Calculated properties

compound, space group, case, theory, remark, result
silanol-terminated (101) alpha-cristobalite SiO2 with 4.9 Q³ Si-OH sites per nm², -, "ordered monolayer of the silanetriol C12H12O3Si (O-H* + R-Si(OH)3 → O-Si(OH)2R* + H2O, R = biphenyl-4-yl), 4.9 molecules per nm², 2 per cell", optB88-vdW on rev-vdW-DF2 geometries, not checked against measurements; the silanes aren't cross-linked; includes a rearrangement of the surface, monolayer formation energy per molecule from the uncoated substrate and the vapor (negative values favorable) -1.46 eV
amorphous In-Ga mixed oxide with a molar In-to-Ga ratio of 1:1, -, "O atom (of a hydroxyl; neighbours Ga at 1.88 Å (which has 4 O), Ga at 1.96 Å (6 O); H at 1.002 Å; 1.0 Å from the defect) at interstitial H (charge -1; as a hydroxyl; nearest metals Ga at 2.4 Å, Ga at 2.4 Å, Ga at 2.6 Å, In at 2.9 Å and In at 3.1 Å)", HSE06 on r2SCAN geometries, "such values missed their lab check; a learned potential made the glass; it may ionize in a larger cell; metals trap two of the electrons, and in HSE06 such forms are almost never as stable as charge +1; includes a lasting rearrangement of the glass", ¹⁷O quadrupole coupling C_Q (eQV_zz/h) 5.30 MHz; asymmetry parameter η of the electric field gradient tensor 0.56
bare silicon (001) surface with a 2×1 reconstruction, -, "band of the symmetric Ge-H stretch of GeH3 bonded to Si (one mode per cell) at the reacting site after the step GeH4(g) → GeH3* + H* (at the two atoms of one dimer (bare Si and bare Si)), 2.4 nm² cell", r2SCAN+rVV10, the product may have lower forms, ω_harm 2119 cm^-1; anharmonic vibrational frequency in the Morse approximation 2041 cm^-1; harmonic band position after H → D exchange 1502 cm^-1
amorphous Al2O3 with 7.2 OH/nm², -, "reaction Mo(CO)6 → Mo(CO)5* + CO at a full inhibitor layer of 1-octanethiol (bound by OctSH + OH* → C8H17S* + H2O; 4.5 per nm²), less one molecule per cell,, 1.11 nm² cell, gas at 10 Pa", transition-state theory on optB88-vdW//r2SCAN+rVV10, "not checked against measurements; from a constrained structure, not a true saddle; one patch of a glass that a learned potential made; the final products' energy is unknown; the slab has a lower form; with estimated vibrations", "log10 of the site-normalised net rate (s⁻¹) at 150 °C, parallel reactions not considered -44.8; log10 of the site-normalised net rate (s⁻¹) at 250 °C, parallel reactions not considered -36.3; log10 of the site-normalised net rate (s⁻¹) at 350 °C, parallel reactions not considered -30.5"
MoOBr3(ads) → MoBr3(ads) + O(ads) on Mo(110) at an O precoverage of 8.0 nm⁻², -, 1.12 nm² cell, r2SCAN+rVV10//rev-vdW-DF2, "the same calculation in rev-vdW-DF2 missed its lab check on clean surfaces' barriers; the layer rearranges into a higher form than its reference, and a lower one may exist; the barrier may be far too high, as the top wasn't joined to the reactant; no saddle, as the path falls straight to the products", "barrier along the proposed path, relative to the adsorbed reactant 0.54 eV"
a-InGaZnO4, -, "In atom (bonded to 6 O; to 5 O without the defect; 3.64 Å from the defect) at interstitial H (charge +1; as a hydroxyl; nearest metals Zn at 2.3 Å, Zn at 2.3 Å, Zn at 2.5 Å, In at 2.6 Å and Ga at 2.9 Å)", r²SCAN, "such values missed their lab check, which had only other elements; a learned potential made the glass", nuclear quadrupole interaction constant C_Q(¹¹⁵In) 416 MHz; asymmetry parameter η of the electric field gradient tensor 0.55
gaseous WSF⁻, -, "triplet, anion of: fluorosulfidotungsten", ωB97X-D3(BJ), a ground state's spin is unsure, Hirshfeld charge of the tungsten atom -0.16 e; Hirshfeld charge of the sulfur atom -0.52 e; Hirshfeld charge of the fluorine atom -0.32 e; Hirshfeld atomic spin population of tungsten 2.08; Hirshfeld atomic spin population of sulfur -0.09; Hirshfeld atomic spin population of fluorine 0.00
unmodified ruthenium (0001), -, "ordered monolayer of the thiol C11H22S (R-SH → RS* + ½ H2, R = undec-10-enyl), 5.29 molecules per nm², 1 per cell", r2SCAN+rVV10 on rev-vdW-DF2 geometries, this kind of calculation missed its lab check; such changes were mostly too negative, coating-induced work function change -2.03 eV
gaseous tetrakis(trifluorophosphine)platinum (Pt(PF3)4), -, "P atom (bonded to 3 F and Pt; one of 4 alike), isolated molecule", r2SCAN+rVV10, -, P-F bond distance 1.56 Å; P-Pt bond distance 2.22 Å
amorphous Si3N4 with 4.3 NH2 and 4.3 NH per nm², -, "reaction RuO4 → RuO4* (in which the surface's Si-N bond parts) at a full inhibitor layer of HCOOH (bound by HCOOH + NH2* → CHO2* + NH3; 4.3 per nm²), less one molecule per cell,, 1.16 nm² cell", optB88-vdW//r2SCAN+rVV10, "not checked against measurements; a higher saddle may lie on the way; from a constrained structure, not a true saddle; its edge-sharing tetrahedra may be unusually reactive; one patch of a glass that a learned potential made; the slab has a lower form", "ETS − E(separated reactants) 1.92 eV; ETS − EIS, with the adsorbed state as initial state (IS) 2.62 eV; inhibitor-induced shift in transition-state energy (inhibited minus uninhibited surface, each at its best site) 1.73 eV"
Cu, "Fm-3m, no. 225", "pair of substitutional aluminum (replacing copper) and interstitial hydrogen atoms, 108-site supercell", RPBE on rescaled r2SCAN geometries, not checked against measurements, binding energy of the lowest-energy configuration found (positive = attractive) 0.006 eV
an isolated pair of neutral Ne and Pt atoms, -, "lowest electronic state found, spin-unrestricted", scalar-relativistic CCSD(T), unlike r2SCAN's, 2M_S at R = 2 Å 0.00
isolated Cd⁰–Pt⁰ atom pair, -, "lowest electronic state found, relative to the separate atoms", scalar-relativistic Hartree-Fock, "not checked against measurements; lacks spin-orbit coupling, which matters here", interaction energy ΔE_int at 1.1 Å 192.9 eV; interaction energy ΔE_int at 1.2 Å 127.0 eV; interaction energy ΔE_int at 1.3 Å 83.85 eV; interaction energy ΔE_int at 1.4 Å 55.64 eV; interaction energy ΔE_int at 1.5 Å 36.80 eV; interaction energy ΔE_int at 1.6 Å 24.21 eV
bulk Si (Fd-3m) containing Tl_Si defects at a site fraction of 1.56% (7.7×10²⁰ cm⁻³), -, "periodic array of neutral dopants, at the undoped r2SCAN lattice, no spin-orbit coupling", r²SCAN, not checked against measurements, Fermi level position below the valence band maximum of the undoped host at the same hole concentration with a jellium background 0.257 eV
diamond-cubic Ge, Fd-3m, Zn on Ge's site, r2SCAN with HSE06 band edges, a further charge may be stable; this method missed its lab check, highest stable charge state 0.00 e; lowest stable charge state -2 e
gaseous GeH(OH), -, name: hydrido(hydroxo)germanium, ωB97X-D3(BJ), -, Hirshfeld charge of the germanium atom 0.28 e; charge from Hirshfeld population analysis on the lone H bound to the central Ge -0.10 e; Hirshfeld charge on the hydroxyl group -0.18 e